formula, symmetry, theory, result
Ag5F7, P-1, DFT-r2SCAN, electron density of states mass 4.5 m_e; effective density of conduction states at 300 K 2.4e+20 per cm³; distance to the next conduction band of its spin 0.16 eV; hole mass 4.9 m_e; hole density of states mass 11 m_e; effective density of valence states at 300 K 8.9e+20 per cm³
ErHP4O12, P2_1/c, DFT-r2SCAN, electron density of states mass 0.54 m_e; effective density of conduction states at 300 K 1e+19 per cm³; distance to the next conduction band 0.83 eV; hole mass 48 m_e; hole density of states mass 20 m_e; effective density of valence states at 300 K 2.3e+21 per cm³
Ba2HfTe2S2, I4/mmm, r2SCAN+rVV10, electron density of states mass 0.95 m_e; effective density of conduction states at 300 K 2.3e+19 per cm³; distance to the next conduction band 0.67 eV; hole mass 0.46 m_e; hole density of states mass 0.46 m_e; effective density of valence states at 300 K 7.8e+18 per cm³
Na6BeO4, P6_3mc, DFT-r2SCAN, electron density of states mass 0.49 m_e; effective density of conduction states at 300 K 8.7e+18 per cm³; distance to the next conduction band 2.91 eV; hole mass 19 m_e; hole density of states mass 37 m_e; effective density of valence states at 300 K 5.7e+21 per cm³
Rb2PuO4, I4/mmm, DFT-r2SCAN, electron density of states mass 9.8 m_e; effective density of conduction states at 300 K 7.7e+20 per cm³; distance to the next conduction band of its spin 0.00 eV; hole mass 12 m_e; hole density of states mass 13 m_e; effective density of valence states at 300 K 1.2e+21 per cm³
C10H18BaN2O18, C2/m, r2SCAN+rVV10, electron density of states mass 5.9 m_e; effective density of conduction states at 300 K 3.6e+20 per cm³; distance to the next conduction band 0.00 eV; hole mass 3.8 m_e; hole density of states mass 5.2 m_e; effective density of valence states at 300 K 3e+20 per cm³
CaSn2F11, Ibam, DFT-r2SCAN, electron density of states mass 20 m_e; effective density of conduction states at 300 K 2.2e+21 per cm³; distance to the next conduction band of its spin 0.00 eV; distance to the conduction bottom of the other spin 2.82 eV; hole mass 3.1 m_e; hole density of states mass 4.6 m_e
Y2TeSeS, C2/m, r2SCAN+rVV10, electron density of states mass 1.1 m_e; effective density of conduction states at 300 K 2.9e+19 per cm³; distance to the next conduction band 0.24 eV; hole mass 0.79 m_e; hole density of states mass 1.1 m_e; effective density of valence states at 300 K 2.7e+19 per cm³